DFT results

formula	space group	case	theory	remark	result
the gas-phase oxidative addition Pt(CH3)2(CO)2 + SiH4 → PtH(SiH3)(CH3)2(CO)2	-	-	transition-state theory with Eckart tunneling on r2SCAN-D4//ωB97X-D3(BJ)	the same calculation in ωB97M-V missed its lab check on rates; may be far slower at low pressure	log₁₀[k_∞(100 °C)/(cm³ molec⁻¹ s⁻¹)] -25.2; log₁₀[k_∞(200 °C)/(cm³ molec⁻¹ s⁻¹)] -22.7; log₁₀[k_∞(300 °C)/(cm³ molec⁻¹ s⁻¹)] -21.1; log₁₀[k_∞(400 °C)/(cm³ molec⁻¹ s⁻¹)] -19.9
interstitial carbon near the 4H-SiC(11-20)/SiO2 interface	-	0.8 Å into the amorphous SiO2 from interface 1, bonded to 1 C + 1 O at charge +2, bonded to 1 C + 1 O + 1 Si at charge 0, Fermi level at the VBM of 4H-SiC, against graphite	r2SCAN	one site in one model; not checked against measurements	formation energy, charge state +2 -0.74 eV; formation energy, charge state +1 0.84 eV; formation energy, charge state 0 1.12 eV
α-cristobalite SiO2(101) with 4.9 single silanols per nm²	-	surface O atom (bonded to H and Si, and to Zr of the adsorbate; 0.2 Å above the adsorbate-free surface's top heavy atom) beside intact adsorbed ZrBr4, coverage 0.61 per nm²	r2SCAN+rVV10	-	interatomic distance between bonded O and H atoms 0.97 angstrom; interatomic distance between bonded O and Si atoms 1.66 angstrom; O–Zr bond length to the adsorbate 2.33 angstrom
amorphous oxide with a metal composition of In:Ga:Zn = 2:1:1	-	Zn atom (neighbours O at 1.93, 1.93, 1.94 and 2.05 Å; H at 1.69 Å; nearest metal Zn at 2.74 Å; 1.69 Å from the defect) at interstitial H (charge 0; as H on metal; nearest metals Zn at 1.7 Å, In at 2.1 Å, Zn at 2.6 Å, In at 2.8 Å and In at 3.0 Å)	r2SCAN	a learned potential made the glass; the structure isn't a minimum in HSE06; this form is never the stable one in HSE06	s-channel spin population in the atom's projector augmented-wave sphere -0.010 electrons; p-electron spin moment of the atom within its PAW sphere -0.006 electrons; d contribution to the atomic spin moment inside the PAW sphere 0.104 electrons
Al2Pt3Sr	P6/mmm, hexagonal	-	PBEsol	not checked against measurements; the lattice has imaginary phonons at 295 K in one or more functionals	ballistic conductance per unit area across the (0001) plane 0.751 ×10¹⁵ S/m²; ballistic conductance per unit area across the (10-10) plane 0.268 ×10¹⁵ S/m²; ballistic conductance per unit area across the (11-20) plane 0.282 ×10¹⁵ S/m²; ballistic conductance per unit area across the (10-11) plane 0.635 ×10¹⁵ S/m²; orientation-averaged ballistic conductance per unit area 0.482 ×10¹⁵ S/m²
H interstitial in amorphous Ga2O3	-	180-atom supercell, sample 5, E_F at the CBM, referenced to ½H2	r2SCAN	a learned potential made the glass; not checked against measurements; includes a lasting rearrangement of the glass	defect formation energy at the lowest-energy site (q = -1, OH beside two trapped electrons) -0.31 eV
clean (111) surface of copper	-	reaction Hf(NMe2)4 → Hf(NMe2)3* + NMe2* (Hf(NMe2)4 = tetrakis(dimethylamido)hafnium) at a full inhibitor layer of iodoethane (bound by EtI → C2H5* + I*; 2.7 per nm²), 1.48 nm² supercell	rev-vdW-DF2//r2SCAN+rVV10	not checked against measurements; an unconfirmed saddle; the inhibitors move aside, over an unknown barrier	transition-state energy referenced to the reactants at infinite separation 1.08 eV; ΔE‡ (from the adsorbed state) 1.70 eV
the gas-phase reaction SnH3Cl → SnH2 + HCl	-	-	r2SCAN-D4//PBE0-D3(BJ)	not checked against measurements	ΔH^‡(298 K), single step 179.2 kJ mol⁻¹
the gas-phase reaction PdMe2(PMe3)2 → PdMe2(PMe3) + PMe3	-	-	PBE0-D3(BJ)	-	d(Pd-P) to the leaving ligand in the reactant 2.292 angstrom; total Wiberg-Mayer bond order to the leaving ligand 0.44; compliance-based force constant of the bond that breaks 142 N/m; q_Bader(LG), reactant (LG = leaving group) 0.24 e; vertical bond dissociation energy, electronic energy only 176 kJ mol⁻¹
crystalline Si3Ge (P-4m2) with 2.5×10²⁰ cm⁻³ of As impurities at 2.08% Ge-site occupancy	-	periodically doped ordered alloy, neutral impurities, r2SCAN cell parameters from before doping, excluding SOC	TASK on r2SCAN geometries	not checked against measurements; the sampled k-points may miss some valleys	electron Fermi energy referenced to the conduction band edge 0.296 eV
gaseous Mo(NH2)	-	name: amidomolybdenum	ωB97M-V//ωB97X-D3(BJ)	a structure keeps a stray imaginary mode	multiplicity of the most stable spin state 6
GaInO4Zn	P2/m, monoclinic	silicon–aluminum complex (Si_{Ga}–Al_{Ga}), row-type Ga/Zn arrangement, net charge +1, symmetry strictly C1 but almost Cs	RPBE at r2SCAN's lattice	-	mean Si–O distance (defect Si to 4 O neighbours) 1.666 angstrom; mean Al–O distance (defect Al to 4 O neighbours) 1.792 angstrom
ligand exchange in water (NH2OH + [La(H2O)9]³⁺ ⇌ [La(NH2OH)(H2O)7]³⁺ + 2 H2O)	-	ligand, in any protonation state: hydroxylamine	ωB97M-V/SMD//B3LYP-D4 with no outer waters	this method missed its lab check; the method's mean absolute error on like measurements is 8.1 log units	log K for binding at 25 °C -1.9; ΔG° of reaction at 25 °C 11.0 kJ mol⁻¹
Cu(111) (clean) vs. a-Ta2O5 (4.7 OH nm⁻²)	-	initial uptake of HfCl4 after the inhibitor acetylacetone (enol) (100 Pa; a layer with a one-molecule gap in each cell wherever it stays), p_precursor = 10 Pa	transition-state theory on optB88-vdW//r2SCAN+rVV10 (no better than guessing on published processes)	r2SCAN+rVV10 missed its lab check on sticking probabilities; first steps on ideal surfaces, not a film's selectivity; one patch of a glass that a learned potential made; the limits are for a further step that takes 1 s or no time; the slab has a lower form; this approach missed its lab check on selectivity; uptake on Cu(111) may be too high	lower bound on log10 of the ratio of uptake rates, Cu(111) to Ta2O5, at 150 °C -8.1; log10(uptake rate on Cu(111) / uptake rate on Ta2O5) at 150 °C, upper limit 0.0
amorphous ZrSiO4 network	-	one He atom, transition state for passage through the bottleneck of one cell (ring of 5 Zr, 4 Si and 9 O), centred 2.05 Å from the nearest atom of the undeformed glass, tightest contact He to O at 2.22 Å	r2SCAN+rVV10	a learned potential made the glass	Bader topological charge of He -0.02 e; maximum displacement magnitude among the glass matrix atoms 0.20 angstrom; glass deformation energy E_def 0.10 eV
amorphous oxide with a metal composition of In:Ga:Zn = 3:1:2	-	O atom (neighbours Ga at 1.90 Å (which has 5 O), In at 2.04 Å (5 O), In at 2.20 Å (6 O)), defect-free, melt-quenched sample 2, broadened by 1 eV, energy scale aligned to the experimental peak of ZnO	LAK with a full core hole on r2SCAN geometries	such values missed their lab check; a learned potential made the glass	O K-edge absorption onset at a cross section of 0.25 Mb 531.57 eV; centroid energy of the O K-edge absorption spectrum between 528 and 548 eV 538.11 eV; location of the 1st of 3 maxima in the O K-edge absorption cross-section 534.1 eV; O K-edge NEXAFS peak energy (2nd peak out of 3) 537.2 eV; O K-edge photoabsorption peak location (no. 3 of 3) 541.3 eV
perovskite superlattice with SrTiO3 and CaHfO3 layered parallel to the (111) plane	-	1 and 1 cation planes in turn, stress-free, space group Pc, pseudocubic axes a ≤ b ≤ c	r2SCAN+rVV10	not checked against measurements	cell length a 3.936 angstrom; b-axis length 3.948 angstrom; c-axis lattice constant 3.948 angstrom; volume per f.u. 61.34 Å³; mean octahedron–anion–octahedron bond angle 156.0 degrees; maximum angular distortion of the unit cell from 90° 0.6 degrees
clean (0001) surface of ruthenium	-	tetraisopropoxohafnium adsorbed on a full inhibitor layer of butanethiol (bound by BuSH → C4H9S* + ½ H2; 5.7 per nm²), 1.57 nm² supercell	optB88-vdW//r2SCAN+rVV10	not checked against measurements	molecular adsorption energy (negative if bound) -1.12 eV
Mo(110) with half a monolayer of O adsorbed at three-fold hollows in a (2×1) pattern	-	surface Mo atom (bonded to H, O and 10 Mo; 1.1 Å below the adsorbate-free surface's top heavy atom) beside intact adsorbed GeH4, adsorption density 0.89 nm⁻²	r2SCAN on r2SCAN+rVV10 geometries	at best metastable, as a reacted form is lower	Q_Bader of Mo (ground state) 0.42 e; Bader charge on Mo in the core-hole state, including the charge of the hole -0.02 e
dissociation of adsorbed SiHF3 into adsorbed SiF3 and H on Si/Ti-terminated C54 TiSi2(131) (a < b < c setting)	-	-	rev-vdW-DF2	not checked against measurements	energy of reaction with all species adsorbed separately -0.20 eV
an isolated pair of neutral B and I atoms	-	lowest electronic state found, relative to the separate atoms	scalar-relativistic PBE0	not checked against measurements	interaction energy at a separation of 0.2 Å 5127.1 eV; interaction energy at a separation of 0.25 Å 3207.0 eV; interaction energy at a separation of 0.3 Å 2114.7 eV; interaction energy at a separation of 0.35 Å 1469.1 eV; interaction energy at a separation of 0.4 Å 1065.7 eV; interaction energy at a separation of 0.45 Å 794.3 eV
monoclinic HfO2	P21/c	Ni on Hf's site, charge -2, spin 1, about C1 symmetry, nucleus: Ni with 4 O at 1.97 to 2.20 Å, part of the defect and with the most spin	r2SCAN on HSE06 geometries	transition-metal guests' couplings missed their lab check; much of the isotropic part may be the PAW potential's error; the orbital term is left out, and may be large	A_iso(⁶¹Ni) 63.5 MHz
gas-phase dissociative ionization e⁻ + PdCpF → PdCp⁺ + F + 2 e⁻	-	-	PBE0-D3(BJ)//ωB97X-D3(BJ)	not checked against measurements; a ground state's spin is unsure	thermochemical threshold E_th(0 K) 10.55 eV
gaseous MoSF	-	name: fluorosulfidomolybdenum	binary-encounter-Bethe (BEB) theory on Hartree-Fock orbitals with an ωB97M-V threshold	not checked against measurements; Hartree-Fock's electronic state may differ from DFT's	Maxwellian electron-impact ionization rate coefficient at T_e = 2 eV 3.1e-16 m³/s; Maxwellian electron-impact ionization rate coefficient at T_e = 3 eV 2.3e-15 m³/s; Maxwellian electron-impact ionization rate coefficient at T_e = 5 eV 1.4e-14 m³/s; Maxwellian electron-impact ionization rate coefficient at T_e = 10 eV 6.6e-14 m³/s
gaseous GaMe(NHMe)	-	name: methyl(methylamido)gallium	binary-encounter-Bethe (BEB) theory on Hartree-Fock orbitals with an ωB97M-V threshold	not checked against measurements	peak value of the total electron ionisation cross-section Q_ion 11.4 Å²; electron impact energy at maximum σ_ion 74 eV
sapphire (Al2O3)	-	vacancy–fluorine complex (V_{Al}–F_{O}), charge -1, spin 1/2, about C1 symmetry, nucleus: Al with 6 O at 1.75 to 2.08 Å, 1.94 Å from the atom with the most spin	HSE06	the isotropic part lacks core polarization	principal ²⁷Al hyperfine coupling of smallest magnitude -12.6 MHz; aluminum-27 A-tensor principal value ranked second by magnitude -16.4 MHz; ²⁷Al principal hyperfine constant A_ii (largest in magnitude) -16.5 MHz
gaseous PdOBr	-	name: bromooxopalladium	r2SCAN-D4//ωB97X-D3(BJ)	not checked against measurements	ionization energy without geometry relaxation 10.10 eV; vertical first electron affinity 3.11 eV; electron affinity (adiabatic) 3.18 eV; anion vertical detachment energy 3.23 eV
third transition state in the aqueous cleavage of the Si-N bond of Si(OSiH3)(NH2)2-NHSiH3 (a cluster model of silicon oxynitride) by HF with H3O⁺	-	3 further explicit waters, etchant at 1 mol/L, its parts already together, associative path; at this point: Si-O forms	ωB97M-V/SMD//B3LYP-D4	-	Wiberg bond index (WBI) for the Si-N bond to the departing group 0.76; charge of the central Si in Knizia's intrinsic atomic orbital scheme 1.86 e; charge of the departing N atom in the intrinsic atomic orbital basis -1.21 e; Wiberg bond order (WBO) of the forming silicon–oxygen bond 0.04
an O vacancy with 2 N in place of 2 O beside it near the interface of amorphous SiO2 on amorphous InGaZnO4 (model 2)	-	3.2 Å into the amorphous InGaZnO4 from interface 1	TASK	one site in one model; a metastable level in HSE06; the glass itself may hold the carrier; the defect moves or rebonds away from this site; includes a wider rearrangement of the stack; the same calculation in HSE06 missed its lab check	(+3/+2) charge transition level above the a-InGaZnO4 VBM 1.53 eV
amorphous oxide with a metal composition of In:Ga:Zn = 2:2:1	-	O atom (bonded to 3 In and 1 Ga at 1.88 to 2.61 Å), quenched, defect-free, sample ID 1	r2SCAN with semicore states	such values missed their lab check; a learned potential made the glass	electric quadrupole coupling constant C_Q of the O-17 nucleus -3.64 MHz
LuNi2Si2	I4/mmm	r2SCAN structure	LAK + Boltzmann transport with a constant relaxation time	the same calculation in r2SCAN missed its lab check on Hall coefficients for a constant mean free path	ordinary R_H at 295 K (H ∥ a, low-field limit, negative if electron-like) 1.13 ×10⁻¹⁰ m³/C; R_H (ordinary, B → 0, B ∥ c, T = 295 K, negative if electron-like) -1.46 ×10⁻¹⁰ m³/C; ordinary Hall coefficient R_0 in the weak-field limit at 295 K, averaged over directions (negative for electron-like carriers) 0.267 ×10⁻¹⁰ m³/C
anatase cell of 16 TiO2 units in which aluminum replaces 4 of the titanium atoms and 2 oxygen atoms are missing	-	lowest-energy configuration found, relaxed to zero stress, space group P-1, parent anatase axes with a ≤ b	PBEsol on r2SCAN+rVV10 geometries	not checked against measurements; a lower form of the anatase cell exists	a-axis Born effective charge averaged over the O atoms -2.65 e; mean O BEC along b -2.48 e; average dynamical effective charge of oxygen in the c direction -2.48 e